Calculated properties

WC gives Ta4Rh (I4/m) (+3% biaxial strain in the (001) plane) a D(E) averaged from about 0.2 eV below to about 0.2 eV above EF of 0.879 states/eV per atom.
LDA predicts that Au₃Ga₆Pd (P3m1) has a D(E) averaged from about 0.2 eV below to about 0.2 eV above EF of 0.320 states/eV per atom.
r²SCAN predicts that RuWO4 (Cmmm) has a D(E) averaged from about 0.2 eV below to about 0.2 eV above EF of 0.406 states/eV per atom.
LDA predicts that Au₇CoSi₂ (I4/mmm) (remark: doubtful) has a D(E) averaged from about 0.2 eV below to about 0.2 eV above EF of 0.905 states/eV per atom and a spin polarization near the Fermi level of -62.80 %.
PBEsol gives Fe₃Ga₄Mn (P4/mmm) a D(E) averaged from about 0.2 eV below to about 0.2 eV above EF of 0.956 states/eV per atom, a spin polarization near the Fermi level of -64.90 %, a VRH shear modulus G of 85.86 GPa, a Hill Young's modulus EH of 223.0 GPa, an elastic stiffness coefficient c11 of 251.7 GPa and an elastic stiffness coefficient c12 of 149.4 GPa.
r²SCAN+SOC predicts that Ag₂NbTa₃W₂ (Pmm2) has a D(E) averaged from about 0.2 eV below to about 0.2 eV above EF of 0.786 states/eV per atom.
PBEsol gives Al₂LaO₆Ti (P4/mmm) (with the lattice vectors of LaYAl₂O₆) a D(E) averaged from about 0.2 eV below to about 0.2 eV above EF of 0.273 states/eV per atom, a spin polarization near the Fermi level of 99.89 % and a maximum local spin moment of 0.985 μ_B.
mBEEF gives CoCuRhTi (Pmmm) a D(E) averaged from about 0.2 eV below to about 0.2 eV above EF of 0.360 states/eV per atom, an average electron speed at the Fermi level of 4.053 10⁵ m/s, a spin polarization near the Fermi level of -67.79 % and a maximum local spin moment of 1.349 μ_B.